First-principles data

HSE06 gives Pb2GeSi5 in P3m1 (on the lattice of Sn2GeSi5) a calculated band gap of 0.0 eV.
PBEsol gives intermetallic W3Rh in Pm-3m (on the lattice of W3Ag) a calculated band gap of 0.0 eV.
mBJ predicts that Ca6Se3TeS2 in C2/m has a calculated band gap of 2.7 eV.
r2SCAN+D3(BJ)-ATM+SOC predicts that orpiment (As2S3) in P21/c has a calculated band gap of 2.1 eV. In the lab, it shows a band gap of 2.6 eV (monoclinic).
r2SCAN+rVV10 gives CoF3 (cobalt fluoride) in R-3c (remark: doubtful: the run may have ended in a false, metastable or unconverged electronic or spin state) a calculated band gap of 0.0 eV.
r2SCAN gives Ga2In2P3Sb in Cmm2 a calculated band gap of 0.4 eV.
PBEsol+D3(BJ) predicts that In4NAs3 in Amm2 has a calculated band gap of 0.0 eV.
r2SCAN gives intermetallic BaAg3In in I4mm a calculated band gap of 0.0 eV.
AM05 predicts that WSi (tungsten silicide) in Amm2 has a calculated band gap of 0.0 eV.
PBEsol gives CsInBr3 (cesium indium bromide) in Imm2 (-4.5% biaxial strain in the (001) plane, other dimensions held) a calculated band gap of 2.5 eV.
HSE06 predicts that PbSi7 (lead silicide) in P3m1 has a calculated band gap of 0.0 eV.
RS-DDH+SOC predicts that Ba3HfZr2O9 (barium hafnium zirconium oxide) in P-3m1 has a calculated band gap of 5.3 eV.
B3PW91 predicts that MgTe in C2/m has a calculated band gap of 3.1 eV. When MgTe (phase not stated) is measured, the band gap is 3.49 eV.
HSE12s predicts that NaLuTe2 in R-3m has a calculated band gap of 1.9 eV.
evGW0@PBEsol predicts that zinc-blende ZnSe in F-43m has a calculated band gap of 2.5 eV. Experimentally, it has a band gap of 2.8 eV (bulk).
HSE06 predicts that ScAlN2 (scandium aluminum nitride) in R3m (at 3 GPa) has a calculated band gap of 4.2 eV.
LDA predicts that Ti4CP2N in P-3m1 has a calculated band gap of 0.0 eV.
B1WC predicts that β-MoSi2 in P6222 (+2.4% biaxial strain in the (10-10) plane, other dimensions held) has a calculated band gap of 0.8 eV.
HSE06 gives Mg4SSe3 in Pmmm a calculated band gap of 2.7 eV.
HSEsol predicts that Ga2Ag2STe3 in P3m1 has a calculated band gap of 0.0 eV.
HSE06 predicts that intermetallic IrRh3 in Pm-3m has a calculated band gap of 0.0 eV.
HSE06 predicts that AlAs (aluminum arsenide) in P42/mnm has a calculated band gap of 2.1 eV. Experimentally, AlAs (cubic, F-43m) has a band gap of 2.16 eV (indirect).
B1WC gives PtSeO4 in I-4 a calculated band gap of 2.6 eV.
GW (G₀W₀@HSE06) gives Al3InSbAs3 in P3m1 a calculated band gap of 1.4 eV.